Calculated properties

olivine LiFeAsO$_{4}$; r²SCAN+U; electron effective mass along the c axis 0.45 m₀; electron m* (∥ a) 0.48 m₀; electron effective mass along b 0.52 m₀